Computed values

Compound; Space group; Case; Functional; Remark; Result
Ga2RaBr6; R3; two-dimensional structure, 4 layers; rev-vdW-DF2; doubtful; CBM depth below vacuum 3.9 eV
Ni9Ti2Zr (0001); R-3m; 12.5 Å film; PET-OMAD-S (machine-learned potential); -; surface energy 2.3 J m-2
Ag4Au (110); I4/mmm; 4.1 Å film; PBEsol; -; work function Φ 4.7 eV
RuFr2F6; P-3m1; -; r2SCAN; -; "spin polarization near the Fermi level -100 %; maximum local spin moment 1.327 μB"
B4PAsSb2; Pmm2; -; HSE06; -; "calculated maximum gap around the Fermi energy 0.938 eV; calculated highest occupied to lowest unoccupied eigenvalue gap 0.938 eV"
Ga2In4TeSe5; P3m1; Ge_{Ga} defect (next to 1 In and 3 Se), 1 in 6; PBEsol+D3(BJ); doubtful; "total magnetization of the cell 0.210 μB; maximum local spin moment 0.026 μB"
KN2O2SF5; P21/m; Se_{S} defect, 1 in 4; evGW0@r2SCAN; -; "calculated maximum gap around the Fermi energy 6.564 eV; calculated highest occupied to lowest unoccupied eigenvalue gap 6.564 eV"
Ti6NiAs2; -; (10-10) film, about 12 Å thick (on the ordered crystal's own axes), with Zr for the outermost Ti; PBEsol; -; net spin moment 0.1 μ_B/atom
CuBaF6; R-3m; -; PBEsol; -; volume 14 Å^3/atom
Rb2VF2Cl4; C2/m; S substituting for Cl (site 1 of 2), 1 in 16; PBEsol; -; energy of substitution 1.7 eV
FeMn2B2 (101); P4/mbm; 5.1 Å film; r2SCAN; doubtful; surface energy 3.0 J m-2
Ni4SrO8; R-3m; Sn_{Ni} defect (site 1 of 2), 1 in 8; HSE06; -; "total magnetization of the cell 4 μB; maximum local spin moment 0.908 μB"